With r2SCAN, we obtain for Si_Cu at the (101)[010] symmetric tilt grain boundary in θ-CuAl₂ (substituting for Cu 2.0 Å from the boundary plane, one solute atom per 0.92 nm²) (remark: not checked against measurements; a lower structure of the clean boundary exists) a solute segregation energy, referenced to a substitutional site in bulk CuAl₂ (negative values favour segregation) of 0.22 eV.